V4MnRu3 [P4/mmm] by r2SCAN+SOC → Mn orbital magnetic moment (spin quantization axis along c) 0.013 Bohr magnetons, orbital contribution to the Mn magnetic moment with spins oriented along the a axis 0.013 Bohr magnetons
rhombohedral Al$_2$B$_2$O$_7$Sr [R$\bar{3}$c], T = 300 K by DFT (r2SCAN) → median free path ℓ of the phonons that carry heat 5.2 nm, median τ of heat-carrying phonons 2.0 ps
TaMn2Ni9 [P4/mmm] by r2SCAN+SOC → Ta orbital magnetic moment (spin quantization axis along c) 0.008 Bohr magnetons, Mn orbital magnetic moment (spin quantization axis along c) 0.015 Bohr magnetons, orbital contribution to the Ta magnetic moment with spins oriented along the a axis 0.011 Bohr magnetons, orbital contribution to the Mn magnetic moment with spins oriented along the a axis 0.015 Bohr magnetons
orthorhombic Cu$_2$O$_3$Sn [Imm2] by HSE06+SOC → intrinsic Seebeck coefficient at 300 K -13 μV/K, intrinsic Seebeck coefficient at 600 K -18 μV/K, intrinsic Seebeck coefficient at 900 K -26 μV/K
tetragonal Ag$_8$Cr [I4/mmm] by r2SCAN+SOC → Cr orbital magnetic moment (spin quantization axis along c) -0.017 Bohr magnetons, orbital contribution to the Cr magnetic moment with spins oriented along the a axis -0.018 Bohr magnetons
Fm$\bar{3}$m ZrN(100)/I23 Bi$_{12}$GeO$_{20}$(100) interface by r2SCAN+rVV10 → dipole potential step across the interface -0.35 eV
cubic lead scandium tantalate [Fm$\bar{3}$m], p-type carriers by HSE06+SOC → peak thermoelectric power factor per relaxation time at 600 K for a thermopower magnitude of 100 μV/K or more 34 ×10¹⁰ W/(m K² s)
monoclinic BS$_4$SbSn [P2$_1$] by DFT (r2SCAN) (remark: signs depend on the cell's orientation) → second-harmonic generation coefficient d22 1.79 pm/V
monoclinic Ni$_3$O$_8$Zn$_2$ [C2/m], p-type carriers by HSE06+SOC → thermopower S with 1e+18 carriers/cm³ at 900 K 840 μV/K, thermopower S with 1e+19 carriers/cm³ at 900 K 641 μV/K, thermopower S with 1e+20 carriers/cm³ at 900 K 443 μV/K, thermopower S with 1e+21 carriers/cm³ at 900 K 245 μV/K
rhombohedral Ba$_2$NiRhZn$_6$ [R$\bar{3}$m] by DFT (r2SCAN) → lowest plasmon energy 10.63 eV, spectral extent of optical hyperbolicity 0.00 eV
monoclinic Au$_2$F [C2] by DFT (r2SCAN) → principal EFG component V$_{zz}$ at the Au site -12.9 ×10²¹ V/m², Au quadrupolar asymmetry parameter η$_Q$ 0.12, unsigned quadrupole coupling constant (QCC) of Au 171 MHz, maximum gold nuclear quadrupole resonance (NQR) frequency 85.6 MHz
monoclinic La$_3$NP [P2$_1$/m] by r2SCAN+rVV10 → Drude plasma frequency 1.17 eV, √⟨v_F²⟩ 2.01 ×10⁵ m/s, product of electrical resistivity ρ and carrier mean free path λ 78.3 ×10⁻¹⁶ Ω m², minimum plasma energy ħω_p 0.70 eV, largest principal value of ω$_p$ 1.35 eV, ρ$_{0λ}$ along the best axis 54.4 ×10⁻¹⁶ Ω m²
tetragonal zirconia, Mn replacing Zr, growth conditions most conducive to defect formation by r2SCAN with HSE06 band edges → E$_f$(q = +1, E$_F$ = E$_{VBM}$) 0.02 eV, E$_f$(q = 0, E$_F$ = E$_{VBM}$) 1.39 eV, E$_f$(q = -1, E$_F$ = E$_{VBM}$) 4.02 eV, E$_f$(q = -2, E$_F$ = E$_{VBM}$) 7.03 eV
monoclinic AgS$_4$Ti$_2$ [C2/m] by DFT (r2SCAN) → mean local plus induced spin moment per Ti atom 0.26 Bohr magnetons
rhombohedral thallium bismuth sulfide [R$\bar{3}$m], Bi self-interstitial, growth conditions most conducive to defect formation by r2SCAN+rVV10 with HSE06 band edges (remark: further charges may be stable) → E$_f$(q = +3, E$_F$ = E$_{VBM}$) 0.85 eV
tetradymite-type Sb$_2$SeTe$_2$ by HSE06+SOC → thermopower S (undoped, a direction, 900 K) -36 μV/K
InP0.375Sb0.625/In0.5625Ga0.4375Sb on InAs0.375Sb0.625(001) by HSE06+SOC → conduction band offset E$_c$(In$_{0.5625}$Ga$_{0.4375}$Sb) − E$_c$(InP$_{0.375}$Sb$_{0.625}$) 0.129 eV, computed energy gap of InP$_{0.375}$Sb$_{0.625}$ 0.193 eV
I4/mmm Ca2ZnN2(110) on C2/c BiVO4(110) by r2SCAN+rVV10 with HSE06 band edges (remark: this method missed its lab check) → conduction band offset E$_c$(Ca$_2$ZnN$_2$) − E$_c$(BiVO$_4$) 0.54 eV
monoclinic Ac$_2$FeMgO$_6$ [C2/m] by r2SCAN+SOC → magnetic anisotropy constant K 1.33 MJ/m³, MAE 1.0 meV per magnetic atom, μ₀H_K 8.9 T, magnetic hardness parameter 3.46, theoretical limit of the magnetic energy product (BH)_max 28 kJ/m³
tetragonal AlFeV$_2$ [I4/mmm] by DFT (r2SCAN) → Curie–Weiss temperature -19 K
hexagonal H$_{13}$LiMg$_4$Os$_2$ [P6$_3$/mmc], Os self-interstitial, in equilibrium with the host's decomposition products by r2SCAN with HSE06 band edges (remark: further charges may be stable) → E$_f$(q = -3, E$_F$ = E$_{VBM}$) 13.06 eV, E$_f$(q = -4, E$_F$ = E$_{VBM}$) 16.03 eV
orthorhombic MgO$_2$Zn [Pmc2$_1$], Zn self-interstitial, growth conditions most conducive to defect formation by r2SCAN with HSE06 band edges (remark: further charges may be stable) → E$_f$(q = +1, E$_F$ = E$_{VBM}$) 0.94 eV
PbCl2-type ThS2 [Pnma] by r2SCAN+SOC → σ/τ at zero doping and T = 600 K 7.9e-06 ×10¹⁸ per Ω m s
tetragonal CuGaHg$_2$Te$_4$ [I$\bar{4}$2m], p-type carriers by HSE06+SOC → thermopower S with 1e+18 carriers/cm³ at 900 K -45 μV/K, thermopower S with 1e+19 carriers/cm³ at 900 K 345 μV/K, thermopower S with 1e+20 carriers/cm³ at 900 K 205 μV/K, thermopower S with 1e+21 carriers/cm³ at 900 K 75 μV/K
rhombohedral CeCoF$_6$ [R$\bar{3}$m] by hybrid DFT (HSE06) → computed smallest direct band-gap energy E$_g$,dir 2.07 eV
R$\bar{3}$m KLaTe$_2$(01$\bar{1}$2)/I$\bar{4}$2m Zr$_3$GeO$_8$(101) interface by r2SCAN+rVV10 → work of separation W$_{sep}$ 1.00 J/m², dipole potential step across the interface 1.90 eV
Hf3Ir5B2 [P4/mbm] by HSE06+SOC → c-axis Seebeck coefficient α$_c$ (undoped, T = 600 K) -1 μV/K, c-axis Seebeck coefficient α$_c$ (undoped, T = 900 K) -2 μV/K
double perovskite CaO$_6$Sr$_2$W [P2$_1$/c], W antisite on the Ca site, growth conditions most conducive to defect formation by r2SCAN with HSE06 band edges → E$_f$(q = +2, E$_F$ = E$_{VBM}$) -5.68 eV, E$_f$(q = +1, E$_F$ = E$_{VBM}$) -1.85 eV, E$_f$(q = 0, E$_F$ = E$_{VBM}$) 2.42 eV
CrIrSbO6 [P42nm] by r2SCAN+U → principal EFG component V$_{zz}$ at the Ir site -28.3 ×10²¹ V/m², Ir quadrupolar asymmetry parameter η$_Q$ 0.65
trigonal CCrGaTa [P$\bar{3}$m1] by DFT (r2SCAN) → Curie–Weiss temperature 64 K, spin-wave velocity v$_{sw}$ (maximum) 45 km s⁻¹
tetragonal aluminum arsenate [I$\bar{4}$], T = 600 K by DFT (r2SCAN) → four-phonon percentage of the total scattering rate of heat-carrying phonons 11, percentage contribution of tunneling to thermal conductivity 5
Y2CrCoSi2C [Cm] by r2SCAN+SOC → orbital moment of Cr with magnetisation in the [0.93 0 1] direction -0.006 Bohr magnetons, orbital moment of Co with magnetisation in the [0.93 0 1] direction 0.023 Bohr magnetons, Co orbital moment for magnetization along the b axis 0.019 Bohr magnetons